r2SCAN gives GaZn3Cu3 (Cmmm) an EFG tensor eigenvalue V_zz for Ga of -5.00 ×10²¹ V/m², a η_Q(Ga) of 0.84, an abs(C_Q) for Ga of 20.7 MHz and a highest NQR transition frequency for Ga of 11.5 MHz.